{"formula": "the gas-phase dissociative ionization e⁻ + GaMe2(iBu) → GaMe2⁺ + iBu + 2 e⁻", "xc": "r2SCAN-D4//ωB97X-D3(BJ)", "remark": "not checked against measurements", "thermochemical threshold energy at 0 K [eV]": 8.84}
{"formula": "gas-phase dissociative ionization e⁻ + MoO2Me → Mo(O)Me + O⁺ + 2 e⁻", "xc": "CCSD(T)//ωB97X-D3(BJ)", "remark": "not checked against measurements; a large triples correction", "thermochemical threshold energy at 0 K [eV]": 20.14}
{"formula": "gas-phase dissociative electron attachment e⁻ + isoprene → CH2CHC(CH2)2 + H⁻", "case": "parent molecule: 2-methyl-1,3-butadiene", "xc": "ωB97M-V//ωB97X-D3(BJ)", "remark": "not checked against measurements", "thermochemical threshold energy at 0 K [eV]": 3.05}
{"formula": "the gas-phase dissociative ionization e⁻ + Cu(nacnac)(CO) → Cu(CO) + nacnac⁺ (rearranged) + 2 e⁻", "case": "nacnac: N,N'-dimethyl-2,4-pentanediiminato", "xc": "B2GP-PLYP-D3(BJ)//ωB97X-D3(BJ)", "remark": "not checked against measurements", "thermochemical threshold energy at 0 K [eV]": 9.21}
{"formula": "gas-phase DI channel e⁻ + S₂F₂ → 2e⁻ + SSF⁺ + F", "case": "parent molecule: disulfur difluoride", "xc": "r2SCAN-D4//ωB97X-D3(BJ)", "remark": "not checked against measurements", "thermochemical threshold energy at 0 K [eV]": 12.49}
{"formula": "gas-phase dissociative electron attachment e⁻ + Ir(hfac)(C2H4) → Ir(C2H4) + hfac⁻", "case": "hfac: hexafluoroacetylacetonato", "xc": "r2SCAN-D4//ωB97X-D3(BJ)", "remark": "not checked against measurements", "thermochemical threshold energy at 0 K [eV]": 0.11}
{"formula": "gas-phase DI channel e⁻ + OsOCl → 2e⁻ + OsCl⁺ + O", "xc": "CCSD(T)//ωB97X-D3(BJ)", "remark": "not checked against measurements; a large triples correction", "thermochemical threshold energy at 0 K [eV]": 14.71}
{"formula": "Cl⁺ fragment ion production via e⁻ + RhOCl → RhO + Cl⁺ + 2e⁻ in the gas phase", "xc": "ωB97M-V//ωB97X-D3(BJ)", "remark": "not checked against measurements", "thermochemical threshold energy at 0 K [eV]": 16.20}
{"formula": "the gas-phase ion-pair formation e⁻ + SiHFBrI → SiFBrI⁺ + H⁻ + e⁻", "xc": "r2SCAN-D4//ωB97X-D3(BJ)", "remark": "not checked against measurements", "thermochemical threshold energy at 0 K [eV]": 10.75}
{"formula": "GaH₂⁺ + PH₃ + 2e⁻ channel in electron ionization of gas-phase GaH₂(PH₃)", "xc": "ωB97M-V//ωB97X-D3(BJ)", "remark": "not checked against measurements", "thermochemical threshold energy at 0 K [eV]": 7.35}
{"formula": "gas-phase dissociative electron attachment e⁻ + SbMe2(NCO) → SbMe2⁻ + NCO", "xc": "ωB97M-V//ωB97X-D3(BJ)", "remark": "not checked against measurements", "thermochemical threshold energy at 0 K [eV]": 2.65}
{"formula": "gas-phase dissociative ionization e⁻ + InMe(dmp) → In(dmp) + CH3⁺ + 2 e⁻", "case": "dmp: 3-dimethylaminopropyl", "xc": "r2SCAN-D4//ωB97X-D3(BJ)", "remark": "not checked against measurements", "thermochemical threshold energy at 0 K [eV]": 11.36}
{"formula": "the gas-phase dissociative ionization e⁻ + SiH3(StBu) → SiH3 + StBu⁺ (rearranged) + 2 e⁻", "xc": "B2GP-PLYP-D3(BJ)//ωB97X-D3(BJ)", "remark": "not checked against measurements", "thermochemical threshold energy at 0 K [eV]": 9.91}
{"formula": "gas-phase DEA reaction HfF₄(C₂H₄) + e⁻ → HfF₃(C₂H₄) + F⁻", "xc": "B2GP-PLYP-D3(BJ)//ωB97X-D3(BJ)", "remark": "not checked against measurements", "thermochemical threshold energy at 0 K [eV]": 2.78}
{"formula": "the gas-phase dissociative ionization e⁻ + SbOCl2 → SbCl2 + O⁺ + 2 e⁻", "xc": "r2SCAN-D4//ωB97X-D3(BJ)", "remark": "not checked against measurements", "thermochemical threshold energy at 0 K [eV]": 16.82}
{"formula": "the gas-phase ion-pair formation e⁻ + GeH2(GeH3) → GeH2⁻ + GeH3⁺ + e⁻", "xc": "B2GP-PLYP-D3(BJ)//ωB97X-D3(BJ)", "remark": "not checked against measurements", "thermochemical threshold energy at 0 K [eV]": 8.88}
{"formula": "gas-phase dissociative ionization e⁻ + Htriaz → CH3CHNNNHCH(CH3)2⁺ + CH3 + 2 e⁻", "case": "parent molecule: 1,3-diisopropyltriazene", "xc": "r2SCAN-D4//ωB97X-D3(BJ)", "thermochemical threshold energy at 0 K [eV]": 8.90}
{"formula": "the gas-phase dissociative electron attachment e⁻ + SnMe3(SMe) → SnMe2(SMe) + CH3⁻", "xc": "r2SCAN-D4//ωB97X-D3(BJ)", "remark": "not checked against measurements", "thermochemical threshold energy at 0 K [eV]": 2.70}
{"formula": "gas-phase ion-pair formation e⁻ + SiCl3(OPh) → SiCl3⁻ + OPh⁺ + e⁻", "xc": "PBE0-D3(BJ)//ωB97X-D3(BJ)", "remark": "not checked against measurements", "thermochemical threshold energy at 0 K [eV]": 9.86}
{"formula": "gas-phase ion-pair formation e⁻ + SnMe2(NH2)2 → SnMe2(NH2)⁺ + NH2⁻ + e⁻", "xc": "CCSD(T)//ωB97X-D3(BJ)", "remark": "not checked against measurements", "thermochemical threshold energy at 0 K [eV]": 8.76}
{"formula": "O⁺ fragment ion production via e⁻ + HfOF → HfF + O⁺ + 2e⁻ in the gas phase", "xc": "CCSD(T)//ωB97X-D3(BJ)", "remark": "not checked against measurements", "thermochemical threshold energy at 0 K [eV]": 20.71}
{"formula": "polar dissociation of an isolated C₂H₅I molecule by electron impact to isomerized CH₂ICH₂⁺ and H⁻", "case": "parent molecule: iodoethane", "xc": "PBE0-D3(BJ)//ωB97X-D3(BJ)", "remark": "not checked against measurements", "thermochemical threshold energy at 0 K [eV]": 10.71}
{"formula": "the gas-phase dissociative electron attachment e⁻ + HfCpMe3 → HfCpMe2 + CH3⁻", "xc": "PBE0-D3(BJ)//ωB97X-D3(BJ)", "remark": "not checked against measurements", "thermochemical threshold energy at 0 K [eV]": 3.35}
{"formula": "the gas-phase ion-pair formation e⁻ + WCl5 → WCl4⁺ + Cl⁻ + e⁻", "xc": "r2SCAN-D4//ωB97X-D3(BJ)", "remark": "not checked against measurements", "thermochemical threshold energy at 0 K [eV]": 7.31}
{"formula": "the gas-phase dissociative electron attachment e⁻ + ZnCl(OtBu) → Zn(OtBu)⁻ + Cl", "xc": "r2SCAN-D4//ωB97X-D3(BJ)", "remark": "not checked against measurements", "thermochemical threshold energy at 0 K [eV]": 2.85}
{"formula": "the gas-phase dissociative electron attachment e⁻ + RuF(CO)4 → RuF(CO)3⁻ + CO", "xc": "r2SCAN-D4//ωB97X-D3(BJ)", "remark": "not checked against measurements", "thermochemical threshold energy at 0 K [eV]": -1.64}
{"formula": "gas-phase dissociative electron attachment e⁻ + InCl2(dmp) → InCl(dmp)⁻ + Cl", "case": "dmp: 3-dimethylaminopropyl", "xc": "PBE0-D3(BJ)//ωB97X-D3(BJ)", "remark": "not checked against measurements", "thermochemical threshold energy at 0 K [eV]": 2.59}
{"formula": "the gas-phase dissociative ionization e⁻ + S(OH)(OiPr) → S(OiPr) + OH⁺ + 2 e⁻", "xc": "PBE0-D3(BJ)//ωB97X-D3(BJ)", "remark": "not checked against measurements", "thermochemical threshold energy at 0 K [eV]": 15.96}
{"formula": "gas-phase DEA reaction CH₃ + e⁻ → CH₂ + H⁻", "xc": "PBE0-D3(BJ)//ωB97X-D3(BJ)", "remark": "not checked against measurements", "thermochemical threshold energy at 0 K [eV]": 4.04}
{"formula": "gas-phase dissociative electron attachment e⁻ + SnPhCl3 → SnCl3 + Ph⁻", "xc": "PBE0-D3(BJ)//ωB97X-D3(BJ)", "remark": "not checked against measurements", "thermochemical threshold energy at 0 K [eV]": 2.23}
{"formula": "gas-phase DEA reaction RhOBr + e⁻ → RhBr + O⁻", "xc": "ωB97M-V//ωB97X-D3(BJ)", "remark": "not checked against measurements; unsure, as CCSD(T) disagrees", "thermochemical threshold energy at 0 K [eV]": 2.02}
{"formula": "gas-phase dissociative ionization e⁻ + CoCl(tmeda) → Co(tmeda) + Cl⁺ + 2 e⁻", "case": "tmeda: tetramethylethylenediamine", "xc": "ωB97M-V//ωB97X-D3(BJ)", "remark": "not checked against measurements; a ground state's spin is unsure", "thermochemical threshold energy at 0 K [eV]": 18.20}